Calculated properties

Crystal & Functional & log₁₀ θ (slower surface) \\
\hline
N,N,1-trimethylsilanamine at 300 °C & B3LYP-D3(BJ) energies with OrbMol vibrations in transition-state theory and a hole-coating simulation & -6.12 \\